Computed values

| Crystal | Space group | Functional | Volumetric mass density [g cm⁻³] | Average nearest-neighbor distance ⟨dNN⟩ [angstrom] | a [angstrom] | b [angstrom] | Unit-cell edge length c [angstrom] | Conventional-cell β [degrees] |
|---|---|---|---|---|---|---|---|---|
| Cr21V2Nb | C2/m, no. 12 | r²SCAN | 7.589 | 2.446 | 12.80 | 5.724 | 8.102 | 108.5 |